formula & symmetry & system & method & remark & electron affinity [eV] \\
\hline
AlCrSe$_3$ & P2$_1$/m & free-standing 2D crystal, layer count 1 & rVV10 & - & 4.78 \\
Pb2SnS3 & Pmmn & (110) surface, 11.7 Å film & HSE06 hybrid DFT & - & 3.24 \\
AlBiO$_3$ & Pnma & (1 0 0)-oriented surface, 10.8-Å-thick slab & DFT (PBEsol) & - & 3.28 \\
Bi2Sb2TeSe5 & - & sheet & HSE06@PBE & - & 4.78 \\
NaCl-type sodium hydride & - & (0 0 1)-oriented surface, 11.9-Å-thick slab & DFT-LDA & - & 1.09 \\
YScIn2N4 & P21/m & (010) surface, 5.0 Å film & DFT (PBEsol) & - & 3.31 \\
ZnBaP & C2/m & (1 1 0)-oriented surface, 11.7-Å-thick slab & PBEsol+D3 & - & 2.48 \\
CdSr$_2$PAs & Cmc2$_1$ & (1 0 0)-oriented surface, 8.7-Å-thick slab & HSE06 hybrid DFT & - & 2.94 \\
InNa$_4$Br$_5$ & I4/m & (1 0 0)-oriented surface, 14.4-Å-thick slab & HSE06 hybrid DFT & - & 1.72 \\
InBr3 & C2/m & sheet, 3 layers & PBEsol+D3(BJ) & - & 4.53 \\
Hf2TiS2Se4 & - & sheet & r²SCAN+rVV10+SOC & - & 5.43 \\
Mn$_2$MgF$_6$ & R$\bar{3}$ & (0001)-oriented surface, 20.3-Å-thick slab & HSE12 & doubtful: the cell's symmetry or starting geometry may have kept it from a lower structure & 3.66 \\